CCSD(T)//ωB97X-D3(BJ) run on gaseous CH, name: methylidyne finished: adiabatic ionization potential = 10.59 eV, EA_adiab = 1.19 eV